DFT results

MgLiAgTiSe4 (I-4, No. 82) by LDA → enthalpy of mixing ΔH_mix from the I-4 end members MgAg2TiSe4 and MgLi2TiSe4 -2.930 meV/atom